Calculated properties

Within r²SCAN, Y2Ir2Zn [Immm] is found to have a density of states within about 0.4 eV of the Fermi level of 0.480 states/eV per atom.
SnTe [P63/mmc] was studied in TASK, where its density of states within about 0.4 eV of the Fermi level equals 0.121 states/eV per atom.
Mo2FeCoIr4 [Pmmm] (2/2 superlattice) was studied in GGA-PBEsol, where its volume equals 13.3 Å³ per atom.
Within HLE17, CuAgO3 [P2] (2/2 superlattice) is found to have a computed band gap of 0.31 eV.